First-principles data

We ran r2SCAN with HSE06 band edges on a N substitutional on As (NAs) in Ca5Ga2As6 (calcium gallium arsenide) (space group Pbam, no. 55) (Wyckoff site 4g, x = 0.16, y = 0.82, z = 0, growth conditions minimizing the defect's E_form) and found that its defect formation energy E^f for a mid-gap Fermi level is 2.11 eV.

We ran r2SCAN with HSE06 band edges on Si on Sb's site in Bi3SbO7 (space group P-1) (site 1b at 0 0 0.5, in the growth that favours it most) (remark: further charges may be stable) and found that its defect formation energy E^f for a mid-gap Fermi level is 1.89 eV.